| formula | symmetry | case | functional | result |
|---|---|---|---|---|
| copper(I) oxide | #224 | (111) facet, 4.9 Å film | DFT (PBEsol) | mean distance to the nearest neighbour 1.823 Å; distance between the film's outermost nuclei 3.929 Å; shortest distance between two atoms 1.803 Å |
| CsRbSiBrI5 | Imm2 | (010) surface, 4.0 Å film | HSE06@PBE | electron affinity 4.24 eV |